Calculated properties

rev-vdW-DF2 predicts that solid Sn(C8H16NS2)2(C6H5)2 (C8H16NS2 has SMILES CCCCCCN(C)C(=S)[S-], C6H5 has SMILES [c-]1ccccc1) (molecular solid, space group: C2/c, formula units per primitive cell: 6) (remark: this method missed its lab check on differences between like compounds; this functional's sublimation energies depend on the pseudopotentials) has a static sublimation energy (no vibrations) of 231.6 kJ/mol, a sublimation enthalpy at 298 K (estimated as the static energy minus 2RT) of 226.6 kJ/mol, an energy to separate the crystal into unrelaxed molecules of 264.2 kJ/mol and an energy change of a free molecule on relaxing from its shape in the crystal of -32.6 kJ/mol.

PBE0-D4//rev-vdW-DF2 predicts that solid Os(C5Me5)(C11H11) (C11H11 has SMILES Cc1ccc(C)[c-]2cccc12) (molecular solid, P21/c, 4 f.u. per primitive cell, assumed isostructural with the ruthenium analogue) (remark: the same calculation in rev-vdW-DF2 missed its lab check on differences between like compounds) has a static sublimation energy (no vibrations) of 104.7 kJ/mol, a sublimation enthalpy at 298 K (estimated as the static energy minus 2RT) of 99.7 kJ/mol and a D4 dispersion part of the static sublimation energy of 125.4 kJ/mol.

r²SCAN-D4//rev-vdW-DF2 gives solid Os(C5Me5)(C10H11) (C10H11 has SMILES [CH2-]C(C)=Cc1ccccc1) (molecular solid, P21/c, 4 f.u. per primitive cell, assumed isostructural with the ruthenium analogue) (remark: the same calculation in rev-vdW-DF2 missed its lab check on differences between like compounds) a static sublimation energy (no vibrations) of 108.0 kJ/mol, a sublimation enthalpy at 298 K (estimated as the static energy minus 2RT) of 103.0 kJ/mol and a D4 dispersion part of the static sublimation energy of 76.7 kJ/mol.

r²SCAN+rVV10//rev-vdW-DF2 predicts that solid Hf(C8H16NO)4 (C8H16NO has SMILES CC(C)N=C([O-])C(C)(C)C) (molecular crystal, space group Cc, 2 formula units per primitive cell, hypothetical packing copied from the Zr analogue) (remark: the same calculation in rev-vdW-DF2 missed its lab check on differences between like compounds) has a static sublimation energy (no vibrations) of 165.9 kJ/mol and a sublimation enthalpy at 298 K of 162.4 kJ/mol.

r²SCAN+rVV10//rev-vdW-DF2 gives the sublimation Ag3(C10H10F7N2)3(s) → Ag3(C10H10F7N2)3(g) (C10H10F7N2 has SMILES CC(C)(C)c1cc(C(F)(F)C(F)(F)C(F)(F)F)n[n-]1) (molecular solid with P21/c symmetry, 4-formula-unit primitive cell, idealized ordered version of a disordered crystal) (remark: the same calculation in rev-vdW-DF2 missed its lab check on differences between like compounds) a static sublimation energy (no vibrations) of 224.6 kJ/mol and a sublimation enthalpy at 298 K (estimated as the static energy minus 2RT) of 219.7 kJ/mol.

r²SCAN+rVV10//rev-vdW-DF2 gives solid Sc(C5H4SiMe3)3 (C5H4SiMe3 has SMILES C[Si](C)(C)c1cc[cH-]c1) (molecular crystal, space group Pbca, 8 formula units per primitive cell, hypothetical packing copied from the Lu analogue) (remark: the same calculation in rev-vdW-DF2 missed its lab check on differences between like compounds) a static sublimation energy (no vibrations) of 149.1 kJ/mol and a sublimation enthalpy at 298 K (estimated as the static energy minus 2RT) of 144.1 kJ/mol.

r²SCAN+rVV10//rev-vdW-DF2 predicts that solid Re(Me)4O (molecular crystal, space group C2/c, 2 formula units per primitive cell) (remark: the same calculation in rev-vdW-DF2 missed its lab check on differences between like compounds) has a static sublimation energy (no vibrations) of 78.9 kJ/mol and a sublimation enthalpy at 298 K of 73.0 kJ/mol.

r²SCAN-D4//rev-vdW-DF2 predicts that solid Os(cod)(acac)2 (molecular solid, P21/c, 4 f.u. per primitive cell, assumed isostructural with the ruthenium analogue) (remark: the same calculation in rev-vdW-DF2 missed its lab check on differences between like compounds) has a static sublimation energy (no vibrations) of 118.6 kJ/mol, a sublimation enthalpy at 298 K (estimated as the static energy minus 2RT) of 113.6 kJ/mol and a D4 dispersion part of the static sublimation energy of 79.5 kJ/mol.

PBE0-D4//rev-vdW-DF2 gives the sublimation Er2(C2H12B2N)6(s) → Er2(C2H12B2N)6(g) (C2H12B2N has SMILES [BH3-][N+]([BH3-])(C)C) (molecular crystal, space group Pna21, 4 formula units per primitive cell, an ordered model of a disordered crystal) (remark: the same calculation in rev-vdW-DF2 missed its lab check on differences between like compounds) a static sublimation energy (no vibrations) of 168.9 kJ/mol, a sublimation enthalpy at 298 K (estimated as the static energy minus 2RT) of 163.9 kJ/mol and a D4 dispersion part of the static sublimation energy of 173.9 kJ/mol.

r²SCAN+rVV10//rev-vdW-DF2 predicts that solid Dy(C5Me5)2(C5HMe4) (C5HMe4 has SMILES Cc1c(C)c(C)[cH-]c1C) (molecular solid, space group: P1̄, formula units per primitive cell: 4) (remark: the same calculation in rev-vdW-DF2 missed its lab check on differences between like compounds) has a static sublimation energy (no vibrations) of 166.3 kJ/mol and a sublimation enthalpy at 298 K (estimated as the static energy minus 2RT) of 161.4 kJ/mol.

r²SCAN+rVV10//rev-vdW-DF2 predicts that solid Re(C7H15O2)O3 (C7H15O2 has SMILES COC(C)(C)C(C)(C)[O-]) (molecular crystal, space group Pbca, 8 formula units per primitive cell) (remark: the same calculation in rev-vdW-DF2 missed its lab check on differences between like compounds) has a static sublimation energy (no vibrations) of 120.4 kJ/mol and a sublimation enthalpy at 298 K (estimated as the static energy minus 2RT) of 115.5 kJ/mol.

r²SCAN+rVV10//rev-vdW-DF2 predicts that solid Al(C5H15N2Si)3 (C5H15N2Si has SMILES CN(C)[N-][Si](C)(C)C) (molecular solid, P1̄, 4 f.u. per primitive cell, assumed isostructural with the indium analogue) (remark: the same calculation in rev-vdW-DF2 missed its lab check on differences between like compounds) has a static sublimation energy (no vibrations) of 132.8 kJ/mol and a sublimation enthalpy at 298 K (estimated as the static energy minus 2RT) of 127.8 kJ/mol.

rev-vdW-DF2 gives solid Fe(C4H6O2)(CO)4 (C4H6O2 has SMILES C=CC(=O)OC) (molecular solid, space group: P21/c, formula units per primitive cell: 4) (remark: this method missed its lab check on differences between like compounds; this functional's sublimation energies depend on the pseudopotentials) a static sublimation energy (no vibrations) of 91.5 kJ/mol, a sublimation enthalpy at 298 K (estimated as the static energy minus 2RT) of 86.6 kJ/mol, an energy to separate the crystal into unrelaxed molecules of 94.4 kJ/mol and an energy change of a free molecule on relaxing from its shape in the crystal of -2.8 kJ/mol.

r²SCAN+rVV10//rev-vdW-DF2 predicts that solid Re(C5H4I)(CO)3 (C5H4I has SMILES Ic1cc[cH-]c1) (molecules packed in space group P212121, Z(primitive) = 4) (remark: the same calculation in rev-vdW-DF2 missed its lab check on differences between like compounds) has a static sublimation energy (no vibrations) of 108.0 kJ/mol and a sublimation enthalpy at 298 K of 102.8 kJ/mol.